DFT results

GGA-PBE gives GeSb2Se4 (R3m) (remark: doubtful: the gap is so narrow that the bands may be inverted) a hole mass (harmonic mean over directions) of 0.139 m_e. DFT-LDA predicts that ordered K0.6Na0.4Cl(010) (Immm) (slab thickness = 9.1 Å) has an ionization energy of 6.52 eV. GGA-PBE gives the (11-20) surface of MoN (P63/mmc) (5.7 Å film) a work function of 4.19 eV. Measurements on MoN (phase not stated) find a work function of 5.33 eV (capacitor top electrode material). GGA-PBE gives the (10-10) surface of VSe (P63/mmc) (15.8 Å film) a density of states within about 0.2 eV of the Fermi level of 0.983 states/eV per atom, a spin polarisation near the Fermi level of 52.64 % and a largest spin moment on one atom of 1.845 μB.